We ran r2SCAN+rVV10 on rescaled r2SCAN geometries on interstitial F in NbC in Fm-3m (another low site, F takes a site of C and pushes that atom out, F next to 6 Nb and 4 C, host C displaced off the lattice sites, 0.42 Å from the nearest ideal C site) (remark: not checked against measurements) and found that its relative energy (above r2SCAN's most stable site, which has F next to 6 Nb and 4 C, host C displaced off the lattice sites; without zero-point energy) is 0.08 eV.